First-principles data

Cd3SSeTe (Imm2) / PET-OMAD-S (machine-learned potential) / lowest optical phonon at the zone centre (negative if imaginary): 33.24 cm⁻¹
zinc germanium dinitride (R3m) / DFT-PBEsol / lowest optical phonon at the zone centre (negative if imaginary): 118.5 cm⁻¹
AuCuSn2 (P-6m2) / PET-OMat-S (machine-learned potential) / lowest optical phonon at the zone centre (negative if imaginary): 42.97 cm⁻¹
PtNiSi (P3m1) / DFT-PBE / lowest optical phonon at the zone centre (negative if imaginary): 91.33 cm⁻¹
ordered In0.8Al0.2P0.4As0.6 (R3m) / DFT-PBE / lowest optical phonon at the zone centre (negative if imaginary): 33.56 cm⁻¹
TiVO4 (P-421m) / DFT-PBEsol / lowest optical phonon at the zone centre (negative if imaginary): 62.11 cm⁻¹
ordered Ba0.5Sr0.5ZrO3 (I-42m) / SevenNet-0 (machine-learned potential) / lowest optical phonon at the zone centre (negative if imaginary): -55.94 cm⁻¹
CuSn4 (Ccce) / MACE-MPA-0 (machine-learned potential) / lowest optical phonon at the zone centre (negative if imaginary): 23.94 cm⁻¹
Ga4TeSeS2 (Cm) / MACE-MPA-0+D3(BJ) (machine-learned potential) / lowest optical phonon at the zone centre (negative if imaginary): 59.68 cm⁻¹
Mn2CoNi (P4/mmm) / MEAM (force field) (remark: doubtful: it relaxed to a cell whose proportions differ from the given one's by over 8%) / lowest optical phonon at the zone centre (negative if imaginary): 175.4 cm⁻¹
zinc metasilicate (C2/m) / DFT-PBEsol / lowest optical phonon at the zone centre (negative if imaginary): 108.2 cm⁻¹
Co2Ni3 (Immm) / MEAM (force field) / lowest optical phonon at the zone centre (negative if imaginary): 138.8 cm⁻¹
ordered TaAs0.5P0.5 (Imm2) / DFT-PBE / lowest optical phonon at the zone centre (negative if imaginary): 126.2 cm⁻¹
ordered In0.2Ga0.8P0.6As0.4 (R3m) / MACE-MPA-0+D3(BJ) (machine-learned potential) / lowest optical phonon at the zone centre (negative if imaginary): 39.33 cm⁻¹
Au2WS4 (P-42m) / PBE+D3(BJ) / lowest optical phonon at the zone centre (negative if imaginary): 36.12 cm⁻¹
SrCa3O4 (R-3m) / SevenNet-l3i5 (machine-learned potential) / lowest optical phonon at the zone centre (negative if imaginary): 96.45 cm⁻¹
CoAl7 (C2/m) / EAM (force field) / lowest optical phonon at the zone centre (negative if imaginary): -93.24 cm⁻¹
V2CO (R-3m) / DFT (LDA) / lowest optical phonon at the zone centre (negative if imaginary): 245.6 cm⁻¹
YSc2N3 (I4/mmm) / PET-OMAD-S+D3(BJ) (machine-learned potential) / lowest optical phonon at the zone centre (negative if imaginary): 182.9 cm⁻¹
Sc2AlN3 (C2/m) / DFT-PBE / lowest optical phonon at the zone centre (negative if imaginary): 56.21 cm⁻¹
ordered PbS0.5Se0.5 (C2/m) / PET-OMAD-S (machine-learned potential) / lowest optical phonon at the zone centre (negative if imaginary): 36.13 cm⁻¹
HfWC (P3m1) / PET-OMat-S (machine-learned potential) / lowest optical phonon at the zone centre (negative if imaginary): 120.5 cm⁻¹
BaCd2CTe (P3m1) / DFT-PBE / lowest optical phonon at the zone centre (negative if imaginary): 60.49 cm⁻¹
Cu2NiSn (P21/m) / SevenNet-0 (machine-learned potential) / lowest optical phonon at the zone centre (negative if imaginary): 67.64 cm⁻¹
HfZr2N3 (I4/mmm) / SevenNet-l3i5 (machine-learned potential) / lowest optical phonon at the zone centre (negative if imaginary): 115.5 cm⁻¹
SnGeSb2Te5 (Cm) / PET-OMat-S (machine-learned potential) / lowest optical phonon at the zone centre (negative if imaginary): -61.92 cm⁻¹
ordered SrHf0.5Ti0.5O3 (I4/m) / SevenNet-0 (machine-learned potential) / lowest optical phonon at the zone centre (negative if imaginary): -52.14 cm⁻¹
InGaBP3 (P3m1) / PET-OMat-S (machine-learned potential) / lowest optical phonon at the zone centre (negative if imaginary): 47.95 cm⁻¹
CdGePAs (R3m) / SevenNet-l3i5 (machine-learned potential) / lowest optical phonon at the zone centre (negative if imaginary): 51.26 cm⁻¹
Ti2ZrCN2 (P3m1) / PET-OMat-S (machine-learned potential) / lowest optical phonon at the zone centre (negative if imaginary): 146.1 cm⁻¹
ordered InP0.8As0.2 (I-4m2) / MACE-MPA-0 (machine-learned potential) / lowest optical phonon at the zone centre (negative if imaginary): 50.18 cm⁻¹
NbMo5 (P2/m) / DFT-PBE / lowest optical phonon at the zone centre (negative if imaginary): 136.7 cm⁻¹